Calculated properties

r2SCAN run on Gd₂YIrAu₂In₃ (Amm2), 197Au Mössbauer parameters finished: ΔEQ(Au) = 2.96 mm/s, Vzz at the Au nucleus = 27.9 ×10²¹ V/m², EFG asymmetry parameter η at the Au site = 0.13
r2SCAN with HSE06 band edges run on cubic double perovskite barium magnesium tungstate, F_O center, in the growth that favours it most (remark: further charges may be stable) finished: ΔHf (EF = E_VBM + Eg/2) = -0.70 eV
r2SCAN run on MgZrPt (Pnma) finished: Vzz at the Pt nucleus = 11.3 ×10²¹ V/m², EFG asymmetry parameter η at the Pt site = 0.79
HSE06 run on ordered HgTe₀.₂₅Se₀.₂₅S₀.₅ (I-42m), S(2p3/2) photoemission peak finished: Fermi-level-referenced binding energy (BE) = 160.57 eV
r2SCAN + SOC run on La₃Co₄Al₄ (I-43m) finished: MAE per unit volume = 0.036 MJ/m³, MAE = 0.012 meV per magnetic atom
r2SCAN+rVV10 run on KAuPuS3 (Cmcm), 197Au Mössbauer spectrum finished: ΔEQ(Au) = -2.79 mm/s, Vzz at the Au nucleus = -25.9 ×10²¹ V/m², EFG asymmetry parameter η at the Au site = 0.31
r2SCAN run on Tl2B12H12 (Fm-3), at 300 K finished: κph = 0.50 W/(m·K), phonon thermal conductivity of the isotopically pure crystal = 0.51 W/(m·K), lattice thermal conductivity of a polycrystal with 100 nm grains = 0.44 W/(m·K), phonon thermal diffusivity = 0.37 mm²/s
r2SCAN + SOC run on YZnGe (P63/mmc), holes (remark: The undoped crystal's own electrons and holes change the coefficient by 10 μV/K or more up to 10²¹ per cm³ at 300 K, up to 10²¹ at 600 K and up to 10²¹ at 900 K, and the second set's often at heavier doping and lower temperature too. Those values, of which some even have their sign reversed, hang on the overlap, and on giving electrons and holes the same relaxation time. r2SCAN can close a real gap. HSE06 gives these bands no gap) finished: thermopower at 300 K for a doping level of 1e+18 cm⁻³ = -8 μV K⁻¹, thermopower at 300 K for a doping level of 1e+19 cm⁻³ = -8 μV K⁻¹